First-principles data

formula; symmetry; theory; formation energy [eV per atom]
CsInBiH; P3m1; DFT-HSE06; -0.30
Zr4RuAlC2; P-6m2; PET-MAD-S 1.6 (machine-learned potential); -0.68